DFT results

SiO2/Si(001) (model 3), Si atom (bonded to 1 H at 1.46 Å and 3 O at 1.63 to 1.65 Å; bonded to the added H; 1.9 Å into the amorphous SiO2 from the interface) at a regular Si-Si bond with added H (charge -1; 0.5 Å into the Si from the interface) in a stack by HSE06 (remark: one small model of the interface; the passivant doesn't stay bonded at the defect; the named bond stays whole, and another breaks) -> Si IAO charge (ground state) 1.54 e